First-principles data

[r2SCAN+SOC] LaMo11Ir4 [Immm], close pair (remark: doubtful: the cell's symmetry or starting geometry may have kept it from a lower structure): near-Fermi-level density of states (DOS, window half-width ≈ 0.4 eV) = 1.072 states/eV per atom
[BEEF-vdW] Sc3Pt2Sn3 [P31m], neutral Sc self-interstitial (Sc_i), periodic cell with 24 atoms: near-Fermi-level density of states (DOS, window half-width ≈ 0.4 eV) = 0.517 states/eV per atom
[TM] 2H-TaSe2 [P63/mmc], Zr replacing Ta (Zr_Ta), sublattice concentration 1/8: near-Fermi-level density of states (DOS, window half-width ≈ 0.4 eV) = 0.619 states/eV per atom
[r2SCAN meta-GGA] YRh4Ge2 [P42/mnm]: near-Fermi-level density of states (DOS, window half-width ≈ 0.4 eV) = 0.631 states/eV per atom